Calculated properties

CoGeTe [Pbca, No. 61], germanium-site vacancy, under the most favorable growth conditions for the defect | r2SCAN with HSE06 band edges (remark: further charges may be stable) | formation energy with Fermi level in mid gap: 1.99 eV